Computed values

[LAK ΔSCF on r2SCAN geometries] amorphous InZnO_x (In/Zn = 1/2), O atom (neighbours In at 2.09 Å (which has 5 O), In at 2.13 Å (6 O), In at 2.27 Å (6 O), Zn at 2.30 Å (5 O)), quenched structure 2, no defects (remark: not checked against measurements; a learned potential made the glass): ΔBE(O 1s) relative to the O mean in the defect-free film = -0.02 eV